When Y6Co2Zn (No. 71) is calculated with r²SCAN (remark: the magnetic order is undecided), the largest local moment is 1.21 μ_B, the magnetization is 0.00 T, the absolute DOS spin polarization at EF is 0.00 % and the ferromagnetic stabilization energy relative to the lowest competing magnetic order is -2 meV per magnetic atom.